| crystal | theory | total energy change from the initial state [eV] |
|---|---|---|
| Si: silicon with 2 Cu and 1 H added, and 1 Si removed, in charge state +1, structure 1900c3 | PBEsol | -1.48 |